Calculated properties

amorphous In-Ga oxide (In:Ga = 3:1), O atom (bonded to 3 In and 1 Ga; 3.93 Å from the defect) at interstitial H (charge +1; as a hydroxyl; nearest metals In at 2.4 Å, In at 2.6 Å, Ga at 2.8 Å, In at 2.8 Å and In at 3.0 Å)
functional: DFT (r2SCAN)
remark: not checked against measurements; a learned potential made the glass; includes a lasting rearrangement of the glass; without the cell's charged background, about 0.2 eV higher per unit of positive charge; with the core hole its sign may differ
initial-state chemical shift of the O 1s binding energy from its mean in the defect-free film: 0.48 eV
defect-induced initial-state shift in the O 1s binding energy of the same atom: 0.12 eV

amorphous Ga-Zn-O with Ga:Zn = 1:5, O atom (bonded to 1 Ga and 3 Zn; 3.56 Å from the defect) at interstitial H (charge +1; as a hydroxyl; nearest metals Zn at 2.4 Å, Zn at 2.6 Å, Zn at 3.1 Å, Ga at 3.1 Å and Zn at 3.1 Å)
functional: DFT (r2SCAN)
remark: not checked against measurements; a learned potential made the glass; without the cell's charged background, about 0.2 eV higher per unit of positive charge; with the core hole its sign may differ
initial-state chemical shift of the O 1s binding energy from its mean in the defect-free film: 0.15 eV
defect-induced initial-state shift in the O 1s binding energy of the same atom: 0.01 eV

amorphous In2O3, O atom (bonded to 4 In; 2.70 Å from the defect) at interstitial H (charge -1; as H on metal; nearest metals In at 1.9 Å, In at 2.1 Å, In at 2.9 Å, In at 3.3 Å and In at 3.4 Å)
functional: DFT (r2SCAN)
remark: not checked against measurements; a learned potential made the glass; usually not the lowest form at this charge; without the cell's charged background, about 0.2 eV higher per unit of positive charge; with the core hole its sign may differ
initial-state chemical shift of the O 1s binding energy from its mean in the defect-free film: -0.14 eV
defect-induced initial-state shift in the O 1s binding energy of the same atom: -0.13 eV

amorphous In-Zn-O with In:Zn = 5:1, O atom (bonded to 4 In; 3.66 Å from the defect) at interstitial H (charge -1; as H on metal; nearest metals Zn at 1.8 Å, In at 2.0 Å, In at 3.3 Å, In at 3.3 Å and In at 3.4 Å)
functional: DFT (r2SCAN)
remark: not checked against measurements; a learned potential made the glass; usually not the lowest form at this charge; without the cell's charged background, about 0.2 eV higher per unit of positive charge; with the core hole its sign may differ
initial-state chemical shift of the O 1s binding energy from its mean in the defect-free film: 0.27 eV
defect-induced initial-state shift in the O 1s binding energy of the same atom: -0.05 eV

amorphous Ga-Zn oxide (Ga:Zn = 2:1), O atom (bonded to 2 Ga and 1 Zn; 3.35 Å from the defect) at interstitial H (charge -1; as a hydroxyl; nearest metals Ga at 2.4 Å, Zn at 2.6 Å, Zn at 2.7 Å, Zn at 3.1 Å and Ga at 3.2 Å)
functional: DFT (r2SCAN)
remark: not checked against measurements; a learned potential made the glass; metals trap two of the electrons; without the cell's charged background, about 0.2 eV higher per unit of positive charge; with the core hole its sign may differ
initial-state chemical shift of the O 1s binding energy from its mean in the defect-free film: 0.12 eV
defect-induced initial-state shift in the O 1s binding energy of the same atom: -0.12 eV

amorphous Ga-Zn oxide (Ga:Zn = 1:1), O atom (bonded to 1 Ga and 2 Zn; 2.84 Å from the defect) at an O vacancy holding one H (charge +1; as H on metal; the missing O was bonded to 1 Ga and 3 Zn; nearest metals Zn at 2.0 Å, Zn at 2.0 Å, Ga at 2.1 Å, Zn at 2.1 Å and Ga at 3.2 Å)
functional: DFT (r2SCAN)
remark: not checked against measurements; a learned potential made the glass; without the cell's charged background, about 0.2 eV higher per unit of positive charge; with the core hole its sign may differ
initial-state chemical shift of the O 1s binding energy from its mean in the defect-free film: -0.10 eV
defect-induced initial-state shift in the O 1s binding energy of the same atom: 0.11 eV

amorphous In-Ga oxide (In:Ga = 1:2), O atom (bonded to 1 In and 2 Ga; 3.01 Å from the defect) at an O vacancy (charge +2; the missing O was bonded to 1 In and 2 Ga; nearest metals Ga at 2.1 Å, Ga at 2.2 Å, In at 2.9 Å, In at 3.3 Å and Ga at 3.4 Å)
functional: DFT (r2SCAN)
remark: not checked against measurements; a learned potential made the glass; without the cell's charged background, about 0.2 eV higher per unit of positive charge; with the core hole its sign may differ
initial-state chemical shift of the O 1s binding energy from its mean in the defect-free film: -0.55 eV
defect-induced initial-state shift in the O 1s binding energy of the same atom: 0.23 eV

amorphous In-Ga-Zn oxide (In:Ga:Zn = 3:2:1), O atom (bonded to 3 In and 1 Ga; 2.99 Å from the defect) (the lower in shift of 2 such) at an O vacancy (charge 0; the missing O was bonded to 3 In and 1 Ga; nearest metals In at 1.9 Å, In at 2.1 Å, In at 2.4 Å, Ga at 2.4 Å and Ga at 3.7 Å)
functional: DFT (r2SCAN)
remark: not checked against measurements; a learned potential made the glass; it may ionize in a larger cell; with the core hole its sign may differ
initial-state chemical shift of the O 1s binding energy from its mean in the defect-free film: -0.26 eV
defect-induced initial-state shift in the O 1s binding energy of the same atom: -0.19 eV